Simulation summary

[rev-vdW-DF2] otherwise H-covered Si(001)-2×1, band of the scissor of SiH2 bonded to C and Cl (one mode per cell) at the reacting site after the step SiH2Cl2(g) → SiH2Cl* + Cl* (at the two atoms of one dimer (bare Si and bare C)), 2.4 nm² cell (remark: the product may have lower forms): vibrational frequency in the harmonic approximation = 914 cm^-1
[r²SCAN+rVV10] hydroxylated α-cristobalite SiO2(101) (single silanols, 4.9 OH/nm²), band of the O-H stretch of weakly hydrogen-bonded OH bonded to Si (one mode per cell) at the reacting site after the step O-H* + Hf(OMe)4 → O-Hf(OMe)3* + MeOH, computational cell 1.6 nm² in area (remark: such values missed their lab check in r2SCAN+rVV10; the product may have lower forms): vibrational frequency in the harmonic approximation = 3741 cm^-1, harmonic wavenumber with deuterium substituted for hydrogen = 2725 cm^-1